Within r²SCAN+rVV10, ZrTaNbMoS8 [Pmm2, orthorhombic] is found to have a magnetization M of 0.1 μ_B/atom.

A (001)-oriented surface of MnPt3Cu [Cmcm, orthorhombic] (thickness t = 5.8 Å) was studied in r2SCAN (remark: not the ground state), where its magnetization M equals 1.0 μ_B/atom.